DFT results

v2-sregTM run on GaAl2PAs2 (001) surface [Immm], thickness t = 11.3 Å finished: vacuum work function = 4.64 eV
GGA-PBEsol run on ZrCr6Ge6 [P6/mmm] finished: elastic tensor component C33 = 416.4 GPa, elastic tensor component C44 = 105.7 GPa, Poisson's ratio (Voigt–Reuss–Hill average) = 0.247, longitudinal acoustic velocity (polycrystalline average) = 6.682 km s⁻¹, v_t (polycrystal) = 3.873 km s⁻¹, θ_D from the mean sound velocity = 536.3 K